Computed values

NiTa8 (110) (I4/mmm), 13.5 Å thick layer | BEEF-vdW (remark: doubtful: it includes the strain energy of another functional's geometry) | surface energy 2.7 J m⁻²
AsO5Ta (100) (P4/n), 10.0 Å thick layer | HSE06 | surface energy 1.3 J m⁻²
Au2GaSrZn (100) (I-4m2), 10.7 Å thick layer | PET-OMat-S (machine-learned potential) | surface energy 0.7 J m⁻²
Sc2Te3 (scandium(III) telluride) (R-3), (11-20) surface, 7.0 Å thick layer | MACE-MPA-0 (machine-learned potential) | surface energy 0.4 J m⁻²
Ag3Au (010) (Cmcm), 9.9 Å thick layer | EAM (force field) | surface energy 1.1 J m⁻²
Hf2ZrNi (P4/mmm), (110) surface, 6.7 Å film | HSE12 (remark: doubtful: it includes the strain energy of another functional's geometry) | surface energy 1.7 J m⁻²
CdNa2STe (11-20) (P3m1), 9.1 Å thick layer | r²SCAN | surface energy 0.4 J m⁻²
Ge2Pd6S (10-10) (P-62m), 17.9 Å thick layer | HSE12s (remark: doubtful: it includes the strain energy of another functional's geometry) | surface energy 1.3 J m⁻²
AlCoCuTa (110) (F-43m), 10.5 Å thick layer | optB86b-vdW (remark: doubtful: it includes the strain energy of another functional's geometry) | surface energy 2.4 J m⁻²
AuO2Rh (10-10) (P63/mmc), 13.3 Å thick layer | GGA-PBEsol | surface energy 1.1 J m⁻²
Fe2Co2Ni (R3m), (11-20) surface, 4.9 Å film | r²SCAN | surface energy 2.4 J m⁻²
Cu4GaPd7 (10-10) (P-3m1), 3.7 Å thick layer | GAM (remark: doubtful: it includes the strain energy of another functional's geometry) | surface energy 1.3 J m⁻²